{"formula": "ordered MgS0.25Se0.75", "sg": "Pm-3m, cubic", "case": "uniaxial strain ε = -1.6% along [110]", "xc": "BLYP", "theoretical band-gap energy [eV]": 1.89}
{"formula": "AlBN2", "sg": "P-4m2, tetragonal", "xc": "vdW-DF", "theoretical lowest direct bandgap [eV]": 3.504}
{"formula": "BiCdRbI6", "sg": "P312, trigonal", "case": "at a pressure of 3 GPa", "xc": "DFT-r2SCAN", "theoretical band-gap energy [eV]": 2.92}
{"formula": "ordered Ge0.5Si0.5C", "sg": "P-4m2, tetragonal", "case": "-1.2% isotropic strain within the (001) plane", "xc": "DFT-PBEsol", "remark": "without LO-TO splitting", "highest Γ-point phonon frequency [cm-1]": 797}
{"formula": "BiNa2Cs", "sg": "Pmmn, orthorhombic", "xc": "rVV10", "ΔHf [eV atom⁻¹]": -0.42}
{"formula": "BeCd4S5", "sg": "I-4", "xc": "DFT-r2SCAN", "CBM effective mass [mₑ]": 0.19}
{"formula": "Cu4CsP3", "sg": "R-3m, rhombohedral", "xc": "optB86b-vdW", "theoretical band-gap energy [eV]": 0.00}
{"formula": "ordered Ga0.25Al0.75As", "sg": "P-43m, cubic", "xc": "DFT-HSE06", "theoretical band-gap energy [eV]": 1.92, "lab value": "Ga0.25Al0.75As (alloy, F-43m): band gap = 2.0 eV (300 K, indirect, Schottky barrier photoresponse)"}
{"formula": "Co2LaSiGe", "sg": "I4mm, tetragonal", "xc": "DFT (LDA)", "remark": "doubtful: it includes the strain energy of another functional's geometry", "LaCo2Ge2–LaCo2Si2 mixing energy (I4/mmm endmembers as reference) [meV atom⁻¹]": -2.114}
{"formula": "AlInBa2O5", "sg": "Imma, orthorhombic", "xc": "MACE-MPA-0 (machine-learned potential)", "remark": "without LO-TO splitting", "highest Γ-point phonon frequency [cm-1]": 780}
{"formula": "InAg2NaCl6", "sg": "R3, rhombohedral", "xc": "N12", "theoretical lowest direct bandgap [eV]": 2.150}
{"formula": "ZnCu3Sc2Mg2", "sg": "P-4m2, tetragonal", "case": "constrained to the Mg2Sc2Au3Zn lattice", "xc": "DFT (LDA)", "average DOS within approximately ±0.2 eV of the Fermi level [states/eV per atom]": 0.677}
{"formula": "Al2B3N4Sb", "sg": "Imm2", "xc": "TPSS", "average DOS within approximately ±0.2 eV of the Fermi level [states/eV per atom]": 0.116}
{"formula": "Ta4N2PAs", "sg": "P-6m2", "xc": "DFT-HSE06", "theoretical band-gap energy [eV]": 0.00}
{"formula": "Al5P2As2Sb", "sg": "R3m, rhombohedral", "xc": "PET-OMat-S (machine-learned potential)", "lowest zone-center optical phonon frequency (negative if imaginary) [cm-1]": 43.74}
{"formula": "TaScSr2O6", "sg": "P4/mmm, tetragonal", "case": "constrained to the Ba2ScTaO6 lattice", "xc": "DFT-r2SCAN", "theoretical band-gap energy [eV]": 3.50}
{"formula": "Al4Mn4Si3Ge", "sg": "I4mm, tetragonal", "xc": "DFT-r2SCAN", "average DOS within approximately ±0.4 eV of the Fermi level [states/eV per atom]": 0.314, "spin polarisation near the Fermi level [%]": 25.69, "highest Gamma-point phonon wavenumber of the calculated cell [cm-1]": 412.5, "maximum local spin moment [Bohr magnetons]": 2.372, "MnAlGe–MnAlSi mixing energy (P4/nmm endmembers as reference) [meV atom⁻¹]": 3.276}
{"formula": "TlMoOCl4", "sg": "C2, monoclinic", "case": "+0.75% isotropic strain within the (100) plane", "xc": "DFT-HSE06", "total magnetic moment per atom [μB per atom]": 0.14}
{"formula": "BiZrSe", "sg": "Immm, orthorhombic", "case": "constrained to the ZrSbSe lattice", "xc": "DFT (LDA)", "lowest zone-center optical phonon frequency (negative if imaginary) [cm-1]": 53.46}
{"formula": "chalcopyrite MgGeP2", "case": "-1% isotropic strain within the (100) plane", "xc": "DFT-PBEsol", "theoretical band-gap energy [eV]": 1.22, "lab value": "unstrained MgGeP2 (sphalerite, F-43m): band gap = 2.0 eV"}
{"formula": "CrRbF6", "sg": "R-3, rhombohedral", "xc": "mBJ", "total magnetic moment per atom [μB per atom]": 0.12}
{"formula": "Au4LaCa", "sg": "Imm2, orthorhombic", "xc": "DFT-PBEsol", "elastic-constant Debye temperature TD [K]": 141.5}
{"formula": "Cu4BP", "sg": "P4/mmm, tetragonal", "xc": "mBEEF", "volume [Å^3/atom]": 11.9}
{"formula": "NaAgPbCdCl6", "sg": "R3", "xc": "DFT-r2SCAN", "mean high-frequency relative permittivity": 3.522, "directionally averaged long-wavelength refractive index": 1.877, "linear birefringence (e-ray index minus o-ray index)": -0.008}